DFT results

At the HSE06 on r2SCAN geometries level, GeTe (germanium monotelluride) (R3m) (polar rhombohedral structure, shear on the (11-20) plane along [-1101], other stress components relaxed) (remark: the structure may change to another form before the highest stress; on a coarse k-mesh that may miss the band edges) shows an energy gap E_g at the strain of maximum r2SCAN stress of 0.54 eV.
According to DFT (r2SCAN), ordered Ga-for-Ge substitution (1 per 16 Ge sites) in Ge (germanium) (Fd-3m) (charge-neutral Ge₁₅Ga cell with F-43m symmetry, sheared on the (111) plane in the [11-2] direction, remaining stresses relaxed to zero) (remark: on a k-mesh that may miss the band edges) has a theoretical E_g at a shear strain of 17.5% (highest filled to lowest empty state, 0 if the solute contributes carriers) of 0.00 eV, a theoretical E_g at a shear strain of 21% (highest filled to lowest empty state, 0 if the solute contributes carriers) of 0.00 eV, a theoretical E_g at a shear strain of 24.5% (highest filled to lowest empty state, 0 if the solute contributes carriers) of 0.00 eV, a theoretical E_g at a shear strain of 28% (highest filled to lowest empty state, 0 if the solute contributes carriers) of 0.00 eV, a theoretical E_g at a shear strain of 31.5% (highest filled to lowest empty state, 0 if the solute contributes carriers) of 0.00 eV and a theoretical E_g at a shear strain of 35% (highest filled to lowest empty state, 0 if the solute contributes carriers) of 0.00 eV.
At the PBEsol + non-self-consistent spin-orbit coupling on rescaled r2SCAN geometries level, an unsupported Ø 0.44 nm nanowire with [10-10] axial orientation, made of Pt₂Al₃ (P-3m1) (7-atom Al₄Pt₃ repeat unit) (remark: partly reconstructed from the ideal cut) shows a theoretical energy gap of 0.18 eV.